Q: What does PBE0-D3(BJ)/SMD//B3LYP-D4 with 12 explicit outer waters give for the complex formation step C2H4N4 + [Fe(H2O)6]³⁺ ⇌ [Fe(C2H5N4)(OH)(H2O)4]³⁺ + H2O in aqueous medium (ligand, in any protonation state: 3-amino-1,2,4-triazole) (remark: the same calculation in ωB97M-V/SMD missed its lab check; the method's mean absolute error on like measurements is 2.2 log units)?
A: The log10 of the binding constant at 25 °C is 1.5.

Q: What does LAK + Landauer transport give for the hcp Ru(0001) / 7.3 Cl atoms per nm² / CsCl-type NiAl(110) junction (bottom-up layer order, 13:7 surface-cell ratio, up to 1.1% applied strain, close-packed rows parallel) (remark: the same calculation in r2SCAN missed its lab check on sharp joins of pure metals; an idealized interface; a lower structure may exist)?
A: The specific resistance is 2.55 fΩ m², the mean electron reflection probability (incident from the lower Ru) is 82.3 %, the mean electron reflection probability (incident from the upper NiAl) is 70.6 % and the Landauer conductance per area is 0.3004 ×10¹⁵ S/m².

Task: estimate the r²SCAN+rVV10 result for wurtzite GaN with In on 33.3% of the cation sites (stress-free, one quasi-random Ga32In16N48 cell, single domain) (remark: not checked against measurements).
Answer: elastic constant C11 303 GPa, elastic constant C12 128 GPa, elastic constant C13 100 GPa, elastic constant C33 328 GPa and elastic constant C44 76 GPa

Task: estimate the scalar-relativistic PBE0 result for an isolated pair of neutral Kr and Pd atoms (lowest electronic state found, head-on collision, by centre-of-mass energy) (remark: not checked against measurements).
Answer: distance of closest approach (at 1 eV) 2.049 Å, distance of closest approach (at 3 eV) 1.875 Å, distance of closest approach (at 10 eV) 1.643 Å, distance of closest approach (at 30 eV) 1.404 Å, distance of closest approach (at 100 eV) 1.134 Å and distance of closest approach (at 300 eV) 0.904 Å

Task: estimate the harmonic transition-state theory on rev-vdW-DF2 result for cleavage of fluorine from surface-bound SiHF3, with SiHF2 and F both staying adsorbed, on TaSi2(10-12) terminated by silicon (remark: this method missed its lab check on barriers; a lower path, on which other bonds change too, may exist).
Answer: log10 of the forward rate constant in s⁻¹ (200 °C) 2.8, log10 of the forward rate constant in s⁻¹ (300 °C) 4.4, log10 of the forward rate constant in s⁻¹ (400 °C) 5.4, log10 of the backward rate constant in s⁻¹ (300 °C, per site at unit coverages) 3.8 and log10 of the reaction probability per collision from the gas (300 °C) -9.0

Q: What does rev-vdW-DF2//r²SCAN+rVV10 give for the etch step *PtCl3 + *Cl → PtCl4(g) (the Pt is an adatom, and takes Cl from the terrace) on Pt(111) with 5.6 Cl/nm² on the terrace (cell area 1.07 nm²) (remark: not checked against measurements; its electronic state is in doubt)?
A: The reaction energy (to the adsorbed products, before desorption) is 0.15 eV and the reaction energy (to the adsorbed product in its lowest form found) is -0.02 eV.

Q: What does PBEsol ΔSCF on r²SCAN+rVV10 geometries give for an O atom (bonded to S) of intact adsorbed MeSO3H on amorphous Al2O3 surface at a coverage of 7.2 OH per nm² (surface coverage 0.90 nm⁻²) (remark: not checked against measurements; one small patch, and a learned potential made the glass; the surface is metastable, as it has a lower form; at best metastable, as a reacted form is lower)?
A: The core-level O 1s binding-energy shift (relative to O bonded to S in gaseous MeSO3H) is -0.87 eV.

Q: What does GGA-PBEsol give for manganese at the Σ3 (110) twist boundary in body-centered cubic molybdenum (1 solute atom per 0.84 nm²) (remark: the same calculation in r2SCAN missed its lab check)?
A: The segregation energy from a substitutional site in bulk Mo (negative if bound) (most stable site) is -0.14 eV.

Q: What does r²SCAN-D4//ωB97X-D3(BJ) give for the pre-reaction complex of the gas-phase addition VOCl3 + N2H4 → V(NH2NH)(OH)Cl3 (multiplicity = 1) (remark: not checked against measurements)?
A: The enthalpy at 298 K relative to the separated reactants is -77.0 kJ/mol.

Q: What does r²SCAN-D4//ωB97X-D3(BJ) give for gaseous MoHF3 (name: trifluorohydridomolybdenum) (remark: the singlet is spin-contaminated, so the true gap is probably about twice this)?
A: The electronic energy of the singlet relative to the triplet is 0.44 eV.

Task: estimate the GGA-PBEsol result for a 6-atom Ag cluster on bare cubic TaN(100), distorted (unreacted with the surface) (remark: the same calculation in r2SCAN+rVV10 missed its lab check; a soft, vacancy-free slab, unlike the real crystal).
Answer: energy of the heaped or upright form less the flat-lying form 0.43 eV

Q: What does transition-state theory with Eckart tunneling on ωB97M-V//ωB97X-D3(BJ) (ωB97X-V for some structures) give for the gas-phase oxidative addition of Si2H6 to W(CO)5 to form W(SiH3)2(CO)5 (remark: this method missed its lab check on rates; overstated, as the saddle lies below the reactants; may be far slower at low pressure)?
A: The log10 of the rate constant in cm³ molecule⁻¹ s⁻¹ (100 °C, high-pressure limit) is -11.5, the log10 of the rate constant in cm³ molecule⁻¹ s⁻¹ (200 °C, high-pressure limit) is -12.0, the log10 of the rate constant in cm³ molecule⁻¹ s⁻¹ (300 °C, high-pressure limit) is -12.4 and the log10 of the rate constant in cm³ molecule⁻¹ s⁻¹ (400 °C, high-pressure limit) is -12.6.

Q: What does scalar-relativistic Hartree-Fock give for the Sn–Te pair (neutral atoms, isolated) (head-on approach along the lowest potential curve found, at the stated c.m. energy) (remark: not checked against measurements)?
A: The distance of closest approach (at 1000 eV) is 0.739 Å and the distance of closest approach (at 3000 eV) is 0.532 Å.

Q: What does r²SCAN+rVV10 give for polar orthorhombic (Pca21) Hf0.5Zr0.5O2 with Al on 6.25% of the cation sites, Ge on 3.12% of the cation sites and compensating vacancies on 1.56% of the O sites (stress-free, one quasi-random Zr15Hf14Al2GeO63 cell)?
A: The effective coordination number of Al is 5.0, the mean bond length of Al is 1.897 Å, the effective coordination number of Hf is 6.5, the mean bond length of Hf is 2.121 Å, the effective coordination number of Zr is 6.4 and the mean bond length of Zr is 2.133 Å.

Q: What does ωB97X-D3(BJ) give for gaseous Ru(cod)⁺ (doublet, cation of: (1,5-cyclooctadiene)ruthenium)?
A: The zero-point energy is 5.026 eV.

Task: estimate the r²SCAN+rVV10//rev-vdW-DF2 result for BHCl(ads) → BCl(ads) + H(ads) on the W(110) surface (remark: not checked against measurements).
Answer: reaction energy (each species adsorbed separately) -0.27 eV

Q: What does rev-vdW-DF2 give for CH2NH(ads) → CH2N(ads) + H(ads) on Si-terminated tetragonal WSi2(112)?
A: The N-H distance in the transition state (breaking bond) is 1.54 Å, the magnitude of the transition state's imaginary frequency (rigid slab) is 1319 cm-1, the net Bader charge on the adsorbate in the transition state is -1.79 e and the zero-point correction to the forward barrier is -0.17 eV.

Task: estimate the RPBE on r²SCAN geometries result for slip by [010] on (001) in orthorhombic iridium monosilicide (IrSi) (Pnma) (interplanar spacing at the slip plane 0.80 Å, lattice parameters b < a < c) (remark: not checked against measurements).
Answer: unstable stacking fault energy (relaxed only along the normal) 2514 mJ/m²

Task: estimate the ωB97M-V//r²SCAN+rVV10 result for the reaction Zr* + 4 F* + SiCl4(g) → Zr vacancy + ZrF3Cl(g) + SiFCl3(g) at a top Zr atom (originally bonded to 6 F) on (100) surface of β-ZrF4 (cell area 1.54 nm²) (remark: r2SCAN+rVV10 missed its lab check on which materials etch).
Answer: overall reaction energy per atom removed 3.18 eV

Q: What does scalar-relativistic Hartree-Fock give for the P–Mo pair (neutral atoms, isolated) (lowest electronic state found, relative to the separated-atom limit) (remark: not checked against measurements)?
A: The interaction energy (1.1 Å apart) is 73.88 eV, the interaction energy (1.2 Å apart) is 48.07 eV, the interaction energy (1.3 Å apart) is 31.55 eV, the interaction energy (1.4 Å apart) is 20.33 eV, the interaction energy (1.5 Å apart) is 12.99 eV and the interaction energy (1.6 Å apart) is 8.200 eV.

Q: What does HSE give for Al on Sn's site in free-standing monolayer 1T-SnS2 (remark: a lower bound, as the guest's own compounds aren't counted; not checked against measurements)?
A: The formation energy when neutral (Sn-rich, with Al from fcc Al) is -0.27 eV and the formation energy when neutral (S-rich, with Al from fcc Al) is -1.62 eV.

Q: What does GGA-PBEsol give for the CsCl-type RuAl(110) / about 10 Å of melt-quenched TaN / CsCl-type RuAl(110) junction (minimum-energy sample out of 3 small ones, bottom layer first, close-packed directions ∥) (remark: the same calculation in r2SCAN missed its lab check; a learned potential made the glass)?
A: The rigid work of separation (at the weakest rigid cut) is 4.36 J/m², the relaxed work of separation (at the weakest rigid cut) is 4.19 J/m², the rigid work of separation (between the lower RuAl and the TaN) is 5.16 J/m² and the rigid work of separation (between the TaN and the upper RuAl) is 4.87 J/m².

Q: What does DD-PBE0 give for an interstitial N2 molecule in amorphous In-Ga-Zn oxide (In:Ga:Zn = 3:1:1) (at a site beside a void where it rests at charge 0 as an N2 molecule, with N bonded to Zn at 2.47 Å, and N bonded to no metal, Fermi level at the conduction band minimum, against N2 gas) (remark: a learned potential made the glass; not checked against measurements; without dispersion; one site in one model)?
A: The formation energy (charge 0) is 1.52 eV.

Task: estimate the PBEsol + Landauer transport result for N at the (10-11)[1-210] symmetric tilt grain boundary in hcp Ru (interstitial, 7.6 solute atoms per nm²) (remark: the same calculation in r2SCAN missed its lab check on pure metals' clean boundaries).
Answer: specific resistance added to the clean boundary's 0.519 fΩ m², specific resistance 0.803 fΩ m², mean electron reflection probability 56.5 % and Landauer conductance per area 0.7040 ×10¹⁵ S/m²